compound  symmetry  theory  change of ¹⁹F's shielding with volume [ppm per %]  largest span of ¹⁹F's shielding [ppm]
La2SeF4  R-3m  r²SCAN-L  -0.13  136